Calculated properties

According to r2SCAN+rVV10, the ML ZrSe₂/ML In₂S₃ vdW heterostructure (In₂S₃ in the polar α-In₂Se₃ phase) (1×1 on 1×1 cells, the polar layer strained to fit) (remark: not checked against measurements) has a magnitude of the dipole-induced potential step across an isolated α-In₂Se₃-type In₂S₃ layer on this lattice of 1.671 V.